According to optPBE-vdW, HfTi3Pt6 (space group Amm2) (remark: doubtful: it includes the strain energy of another functional's geometry) has an energy of mixing from Hf2Pt3 and Ti2Pt3 in the I4/mmm structure of 8.037 meV/atom.
According to optPBE-vdW, ordered Hf1.5Ti0.5Pt3 (space group No. 38) (remark: doubtful: it includes the strain energy of another functional's geometry) has an energy of mixing from Hf2Pt3 and Ti2Pt3 in the I4/mmm structure of 7.207 meV/atom.